First-principles data

| formula | system | method | remark | change in electronic energy from sextet to quartet [eV] |
|---|---|---|---|---|
| gaseous Mo(NH3)⁻ | sextet, anion of: amminemolybdenum | PBE0-D3(BJ)//ωB97X-D3(BJ) | the quartet is spin-contaminated, so the true gap may differ much; the ion is at best metastable | 0.65 |